DFT results

gas-phase product complex Sc(N(CH3)2)2I·HN(CH3)2 from the protonolysis Sc(N(CH3)2)3 + HI, multiplicity: singlet
functional: ωB97X-D3(BJ)
relative entropy at 298 K and 1 bar (vs. separated reactants): -140.8 J/(mol K)
sum of Hirshfeld atomic charges Σq over the fragment from reactant 1: 0.17 e

product complex (PC) for the ligand exchange ZrCl4(g) + In(CH3)3(g) → Zr(CH3)Cl3(g) + In(CH3)2Cl(g), multiplicity: singlet
functional: ωB97X-D3(BJ)
relative entropy at 298 K and 1 bar (vs. separated reactants): -158.6 J/(mol K)
Cl–In bond length (additional bond between the reactants): 2.59 Å
Mayer bond order of the additional Cl–In bond between the two reactants: 0.40
sum of Hirshfeld atomic charges Σq over the fragment from reactant 1: -0.16 e

reactant adduct in the vapor-phase protolysis step Ta(CH3O)3Cl2 + CH3OH → Ta(CH3O)4Cl + HCl, multiplicity: singlet
functional: ωB97X-D3(BJ)
relative entropy at 298 K and 1 bar (vs. separated reactants): -154.5 J/(mol K)
sum of Hirshfeld atomic charges Σq over the fragment from reactant 1: -0.21 e

product complex (PC) for the ligand exchange Ti(C2H5)Cl3(g) + Zn(C2H5)2(g) → Ti(C2H5)2Cl2(g) + Zn(C2H5)Cl(g), multiplicity: singlet
functional: ωB97X-D3(BJ)
relative entropy at 298 K and 1 bar (vs. separated reactants): -180.4 J/(mol K)
Cl–Zn bond length (additional bond between the reactants): 2.29 Å
Mayer bond order of the additional Cl–Zn bond between the two reactants: 0.55
sum of Hirshfeld atomic charges Σq over the fragment from reactant 1: -0.19 e